compound; symmetry; system; method; remark; result
NiSi(010) surface step SiI3CH2CHCH2(ad) → SiI2CH2CHCH2(ad) + I(ad) (Ni/Si-terminated, cell edges b < a < c); -; -; rev-vdW-DF2; not checked against measurements; surface reaction energy ΔE, each adsorbate in its own cell -1.62 eV
alpha-aluminum oxide; #167; Zr on the Al site next to Hf on the Al site, charge +1, spin 1/2, about C3 symmetry, nucleus: O with 2 Al at 1.86 to 1.87 Å, 1 Hf at 2.13 Å and 1 Zr at 2.18 Å, 2.18 Å from the atom with the most spin, mean of 3 alike; DD-PBE0 on HSE06 geometries; -; "isotropic part of the ¹⁷O hyperfine tensor -8.76 MHz; axial component of the ¹⁷O hyperfine tensor, (A∥ − A_iso)/2 -5.20 MHz; ¹⁷O NQCC -2.91 MHz; integrated spin magnetization in the atom's Voronoi volume 0.052 electrons"
Al(CH3)2Cl* → Al(CH3)2* + Cl* on NiAl(110) (Al/Ni-terminated) with 2.4 nm⁻² of preadsorbed acetylacetonate; -; 1.64 nm² cell, acac: acetylacetonate; optB88-vdW//rev-vdW-DF2; "the same calculation in rev-vdW-DF2 missed its lab check on clean surfaces' barriers; the saddle has no imaginary mode on a rigid slab; the clean surface's cell may differ in width"; coverage-induced shift of the transition-state energy from its clean-surface value, both relative to the gas phase -0.29 eV
clean rutile GeO2(110) slab; -; ordered monolayer of the amine C4H11N (R-NH2 → RNH2*, R = butyl), surface density 4.2 molecules per nm², 3 in each cell; rev-vdW-DF2; "sensitive to the slab's thickness; not every molecule is bonded to the surface"; "number of gauche dihedrals in the tail chains 1 per cell; average number of bonds to the surface 0.67 per molecule; average length of the bonds between the molecule's nitrogen and surface germanium 2.07 Å"
N2H4(ads) → NH2NH(ads) + H(ads) on the Ir(100) surface; -; -; harmonic transition-state theory on rev-vdW-DF2; this method missed its lab check on barriers; "log10 of the forward rate constant in s⁻¹ at 200 °C 8.0; log10 of the forward rate constant in s⁻¹ at 300 °C 8.9; log10 of the forward rate constant in s⁻¹ at 400 °C 9.5; base-10 logarithm of the per-site reverse rate constant in s⁻¹ at 300 °C and unit coverages 4.6; log10 of the probability of reaction per surface impingement from the gas at 300 °C 0.0"
clean InAs(001)-β2(2×4); -; "reaction Ga(C2H5)3(g) → Ga(C2H5)2* + C2H5* (dissociative adsorption; Ga(C2H5)2 goes to the As atom and C2H5 to the In atom) at a threefold atom at the trench's edge and the dimer atom that it bears (bare In and bare As), 2.96 nm² cell"; r²SCAN+rVV10; this method missed its lab check on barriers; "activation barrier relative to the adsorbed state 0.01 eV; transition-state energy relative to the separated reactants -1.03 eV; reverse reaction barrier 0.37 eV; energetic span of the reaction path (largest rise from any state to a later one) 0.01 eV"
N2_i molecule in a-In-Ga-Zn-O at an In:Ga:Zn atomic ratio of 2:1:2; -; vs. gas-phase N2, Fermi level set to the CB edge; HSE06 (relaxed in HSE06); "a learned potential made the glass; not checked against measurements; without dispersion"; site-to-site spread (1σ) in formation energy next to voids for charge state 0 0.45 eV
AlN(10-10) surface with each top-layer Al capped by one NH2 and each top-layer N by one H; -; band of the wag of NH2 bonded to Al (one mode per cell) at the reacting site after the step N-H* + Hf(NMe2)4 → N-Hf(NMe2)3* + HNMe2, 0.9 nm² per periodic cell; DFT-PBEsol; "not checked against measurements; the product may have lower forms; less sure, as it couples to atoms that were held"; IIR per cell (E ⊥ surface) 2.3 km/mol
H:Si0.5Ge0.5(100)-2×1 with both atoms of every dimer singly H-terminated; -; band of the twist of CH2 bonded to C and N (3 modes per cell) at the reacting site after the step Si-H* + Hf(NEtMe)4 → Si-Hf(NEtMe)3* + HNEtMe, 1.2 nm² per periodic cell; DFT-PBEsol; "one random arrangement of the alloy; the product may have lower forms"; intensity-weighted mean harmonic frequency 1277 cm-1
a-In-Sn-O (In:Sn = 5:1) containing an H_i defect; -; mean over samples, Fermi level at the conduction band minimum, against ½H2; DD-PBE0; "a learned potential made the glass; not checked against measurements"; "defect formation energy at the lowest-energy site, q = +1 -1.51 eV; formation energy E_f at the most favorable site for charge -1, with the -1 state restricted to the hydride 0.87 eV"
MgO; Fm-3m; Al on Mg's site next to Sc on Mg's site, charge +1, spin 1/2, about C2v symmetry, nucleus: O with 1 Al at 1.96 Å and 5 Mg at 2.10 to 2.23 Å, 4.62 Å from the atom with the most spin, mean of 2 alike; hybrid DFT (HSE06); -; "isotropic part of the ¹⁷O hyperfine tensor -6.22 MHz; axial component of the ¹⁷O hyperfine tensor, (A∥ − A_iso)/2 -0.24 MHz; ¹⁷O NQCC -1.61 MHz; asymmetry of the EFG tensor 0.21; integrated spin magnetization in the atom's Voronoi volume 0.002 electrons; PAW-sphere s spin population of the atom 0.001 electrons"
thermal ALD of ZrSi2 on Si-terminated ZrSi2(021) (axes c < a < b) from ZrCl4, then SiHCl3, then H2; -; doses: 10 Pa for 2 s then 100 Pa for 10 s then 100 Pa for 10 s, with 5 s purges; a mean-field microkinetic model on optB88-vdW//rev-vdW-DF2 (worse than guessing on published processes); "this model missed its lab check; some by-products' volatility is assumed; saturation is unsure, as dense layers rebuild the surface; no growth of ZrSi2, with solid ZrCl3 favoured; that may be false, as this functional puts deposition too far uphill"; "net GPC (Si, 100 °C) 0.00 atoms/nm²; net GPC (Zr, 100 °C) 0.00 atoms/nm²; net GPC (Si, 200 °C) -0.17 atoms/nm²; net GPC (Zr, 200 °C) -0.083 atoms/nm²"
Ru(CH2CHCHCH2)(PhEt)/purge/HCOOH/purge sequence for thermal Ru ALD on Ru(0001); -; doses: 10 Pa for 2 s then 100 Pa for 10 s, with 5 s purges, PhEt: ethylbenzene; a mean-field microkinetic model on optB88-vdW//rev-vdW-DF2 (worse than guessing on published processes); "this model missed its lab check; the precursor already loosens a ligand as it lands; the model has no sink for the precursor's carbon, so any that stays limits growth; no growth of Ru, with solid C favoured; that may be false, as this functional puts deposition too far uphill"; net GPC (Ru, 300 °C) 0.064 atoms/nm²
Eu-doped, O-deficient tetragonal HfO2 (P42/nmc) with Eu on 6.25% of cation sites and compensating vacancies on 1.56% of O sites; -; fully relaxed Hf30Eu2O63 supercell, one special quasi-random structure; DFT (LDA); "the same calculation in r2SCAN+rVV10 missed its lab check; the tetragonal cell is distorted, and is tetragonal only on average"; total energy relative to the ferroelectric orthorhombic phase (Pca21) 19.7 meV per formula unit
SiHCl3* → SiCl3* + H* over Ni-terminated δ-phase Ni2Si(100) (setting b < a < c) carrying 22.9 Ni atoms nm⁻²; -; slab cell with a surface area of 1.05 nm²; RPBE//rev-vdW-DF2; "the saddle is mainly another motion than the bond's breaking; it binds differently on the clean surface"; coverage-induced shift of the transition-state energy from its clean-surface value, both relative to the gas phase 0.61 eV
an extra Rh atom in amorphous La2O3; -; charge +1, mean over cells; DFT (r2SCAN); a learned potential made the glass; "Q_Bader(Rh) at the saddle point of the migration path 0.43 e; total magnetic moment at the transition state of migration 0.0 Bohr magnetons; dNN(Rh) at the migration transition state 2.00 Å; strain energy of the amorphous host at the migration saddle point 1.07 eV"
an O vacancy with added OH near the interface of SiO2 on Si(001) (model 2); -; 0.8 Å into the Si from interface 1; HISS; "one site in one model; a lower structure may be missing; not checked against measurements"; "ΔE_pass vs. H2 and O2 molecules, Fermi level at the Si midgap (exothermic < 0) -3.52 eV; passivation reaction energy ΔEr (products minus reactants, H2O source, 1/2 H2 by-product, EF at mid-gap of Si) -0.76 eV"
fluorinated monoclinic HfO2(-111), with 18.3 F per nm²; -; etch step *HfF4 + *O + HF(g) + H2O(g) → *HfF4-F + *O-H + H2O(g) (HF splitting its H-F bond over HfF4 and O, with H2O as the proton's relay), at a site where one Hf atom starts bonded to O at 1.96, O at 1.98, O at 2.22, F at 2.01, F at 2.05, F at 2.14, F at 2.34 Å, 1.31 nm² cell; r²SCAN+rVV10; "not checked against measurements; an adsorbed atom ends beneath the surface; other bonds change too; the surface is metastable, as it has a lower form"; overall reaction energy at the most favorable site found, separated reactants to separated products -0.16 eV
aqueous Si-N bond scission in Si(NHSiH3)2(OH)-NHSiH3 (a cluster representing silicon nitride) by H3PO4 in the presence of H3O⁺; -; associative mechanism, 3 additional explicit waters, preformed etchant complex at 1 mol/L; r²SCAN-D4/SMD//B3LYP-D4; this method missed its lab check; "relative Gibbs energy of the pre-reactive complex (25 °C, separated reactants as zero) 18.5 kJ mol⁻¹; first transition-state free energy referenced to the reactants at infinite separation (silicon–oxygen bond formation, 25 °C) 49.9 kJ mol⁻¹; free energy of intermediate 1 (adduct) at 25 °C with respect to the separated reactants 17.9 kJ mol⁻¹; ΔG of the second intermediate vs. separated reactants (adduct, 25 °C) -3.5 kJ mol⁻¹; G(TS2) − G(separated reactants) for H transfer at 25 °C 5.9 kJ mol⁻¹; Gibbs energy ΔG at 25 °C of the third intermediate (an adduct) referenced to infinitely separated reactants -0.8 kJ mol⁻¹"
a free-standing (111) film of 5 cation layers cut from polar orthorhombic (Pca21) ZrO2; -; polar axis c, with 4 H2O taken up on each face per 46 Å² cell; r²SCAN+rVV10; not checked against measurements; "bulk-referenced out-of-plane strain between cation planes 2 and 3 (labeled from the face with positive bound polarization charge) 0.8 %; bulk-referenced out-of-plane strain between cation planes 3 and 4 (labeled from the face with positive bound polarization charge) 0.8 %; bulk-referenced out-of-plane strain between cation planes 4 and 5 (labeled from the face with positive bound polarization charge) 0.1 %"
aqueous reaction SiF3-N(SiH3)2 + F⁻ (Si–N cleavage, SiN_x cluster model); -; no added explicit waters, c(etchant) = 1 mol dm⁻³, via an associative pathway; r²SCAN-D4/SMD//B3LYP-D4; "this method missed its lab check; rough, as its top isn't a saddle; with so few waters the barrier may be far off; ωB97M-V's Si-N barriers are far below those from measured etch rates"; "maximum Gibbs energy rise from the reactants or any minimum to a later transition state at 25 °C 154.6 kJ mol⁻¹; common logarithm of the transition-state theory (TST) rate per bond per second in 1 molar etchant at 25 °C -14.3"
amorphous phase of GeSe2; -; reaction Se-Se + H2S → Se-SH + H-Se of one molecule with one Se-Se bond, at one 2.36 Å bond picked as typical, with the attacked Se bonded to 1 Se and 1 Ge, and the leaving Se to 1 Ge and 1 Se at an angle of 98° to the bond; PBE0-D3(BJ) on r²SCAN+rVV10 geometries; "not checked against measurements; a learned potential made the glass"; insertion energy of the intact molecule from the gas phase to a site beside the bond in the empty glass -0.34 eV
hafnium silicate; #141; Au on the Hf site, dopant-favourable growth limit, (Δμ_Au, Δμ_Hf) = (0, -9.45) eV with respect to the elements; r²SCAN with HSE06 band edges; not checked against measurements; "ΔEf(q = +3) with the Fermi energy at the VBM 4.62 eV; ΔEf(q = +2) with the Fermi energy at the VBM 4.99 eV; ΔEf(q = +1) with the Fermi energy at the VBM 4.93 eV; ΔEf(q = 0) with the Fermi energy at the VBM 5.82 eV; ΔEf(q = -1) with the Fermi energy at the VBM 7.63 eV; ΔEf(q = -2) with the Fermi energy at the VBM 10.52 eV"
(10-10) surface of GaN, capped with one OH per top-layer Ga and one H per top-layer N, in which 6.1 OH per nm² have been replaced by Br; -; removal of one surface atom as GaBr3(g), 0.99 nm² slab cell; HSE06//r²SCAN+rVV10; "not checked against measurements; an upper bound"; energy required for removal at the least strongly held site found, any ligands being taken from the surface 3.94 eV
boron nitride; #216; Mn on the B site, total spin moment of 4 μB in the 0 charge state and 5 μB in the -1 charge state; HISS; -; "configuration-coordinate difference ΔQ between the q = 0 and q = -1 equilibrium geometries 0.65 amu^½ Å; max. atomic displacement, 0/-1 0.07 Å"
gas-phase ion-pair formation e⁻ + MgCp(tBu) → Mg(tBu)⁺ + Cp⁻ + e⁻; -; -; B2GP-PLYP-D3(BJ)//ωB97X-D3(BJ); not checked against measurements; 0 K thermochemical limit for the reaction 7.90 eV
In2O3 in the Ia-3 structure with 1.56% substitution of In by Nb (4.8×10²⁰ cm⁻³); -; dopants: neutral and periodic, site neighbors: 6 O, lattice: undoped r2SCAN, site symmetry: 2, SOC: off; LAK on r²SCAN geometries; the same calculation in HSE06 missed its lab check; "shift of the absorption onset to higher energy on filling the rigid bands of the undoped host with as many electrons 1.184 eV; optical effective mass m*_opt from rigidly filling the undoped host's conduction band with as many electrons 0.392 m_e; unscreened intraband plasma energy ħω_p of the dopant-free host with the Fermi level rigidly shifted to the same electron density 1.83 eV"
aluminum arsenide; -; interstitial P atom, charge state -1, free-carrier scattering neglected, defect concentration 1 × 10²⁰ cm⁻³; HSE06 (partly with r²SCAN force constants) + T-matrix and Boltzmann transport; "the same calculation in r2SCAN missed its lab check on dopants that give free carriers; the defect's scattering is probably a little low; from a small supercell, whose images affect the defect strongly"; "relative decrease in lattice thermal conductivity κL at 300 K 71 %; defect-induced thermal resistivity at 300 K 24 m K/kW"
gaseous Ir(CH3S)F5; -; -; ωB97X-D3(BJ); "spin-contaminated; a ground state's spin is unsure"; dipole moment μ 7.85 D
gas-phase dissociative ionization e⁻ + MnCp(CO)2(PF3) → MnCp(CO)(PF3)⁺ + CO + 2 e⁻; -; -; ωB97M-V//ωB97X-D3(BJ); "not checked against measurements; far from the other functionals; the double hybrid and the other functionals disagree; a ground state's spin is unsure"; 0 K thermochemical limit for the reaction 8.50 eV
Rh(CH2CHCH2)(CO)2 adsorbed on Rh(111) precovered with 7.9 CO per nm²; -; 1.01 nm² cell; RPBE//rev-vdW-DF2; the same calculation in rev-vdW-DF2 missed its lab check on clean surfaces; "surface binding energy of the adsorbate, Eb (negative if bound) 0.50 eV; adsorption energy difference from the bare surface (positive if weaker) 2.12 eV"
quartz (silica); #154; missing Si atom next to Sn on the Si site, total spin moment of 0 μB in the -2 charge state and 1 μB in the -3 charge state; DD-r²SCAN; "the same atoms are lower as another defect; it has rearranged away from the named sites; one charge is never the lowest (negative U); an unsure charge correction"; "(-2/-3) CTL above the VBM 8.78 eV; (-2/-3) CTL below the CBM 1.80 eV"